Compound	Space group	System	Theory	Result
MgZr3Ti2	P4/mmm, No. 123	In-on-Mg substitution, site fraction 1/4	MACE-MPA-0 (machine-learned potential)	substitution energy E_sub -0.80 eV
CsRb3Ge2Cl6Br2	Amm2, No. 38	-	HSE	ρ 3.143 g/cm^3; mean nearest-neighbor separation 2.886 angstrom; cell length a 7.457 angstrom; b-axis lattice constant 7.457 angstrom; c lattice constant 17.23 angstrom; Cs–neighbour distance averaged over the 9 closest atoms 3.707 angstrom
BaMgBiH	P3m1, No. 156	-	HISS	electron effective mass 0.24 m_e
Mn3CdGe2	P6/mmm, No. 191	-	r²SCAN	cell length a 5.651 angstrom; c lattice constant 3.786 angstrom; ρ 6.701 g/cm^3; mean nearest-neighbor separation 2.553 angstrom; Mn–neighbour distance averaged over the 10 closest atoms 2.695 angstrom
Sr3HfAl2O9	P-3m1, No. 164	neutral Sr vacancy (site 2 of 2), 45-atom cell, chemical potentials of the pure elements	r²SCAN	defect formation enthalpy ΔH_f 9.90 eV
La8AsTe4S3	R-3m	O substituting for S, 1 in 6	r²SCAN	substitution energy E_sub -0.04 eV
Ti4AuInC2	P-6m2, No. 187	(11-20) surface, 4.6 Å slab	r²SCAN	density of states within about 0.2 eV of the Fermi energy 0.784 states/eV per atom
Ir4CuAl5	P4/mmm, No. 123	(110) surface, 4.2 Å slab	SOGGA	work function φ 4.99 eV